Calculated properties

monoclinic Ba6Bi2K3O3Sb (space group #12) by HSE06 => energy relative to the composition-weighted average of KBa2BiO and KBa2SbO in their P4/mmm forms 0.373 meV per atom